At the DFT-LDA level, TaVPd2 [P4mm] (remark: doubtful: it includes the strain energy of another functional's geometry) shows a mixing enthalpy with respect to P4/nmm TaPd and P4/nmm VPd of 9.279 meV per atom.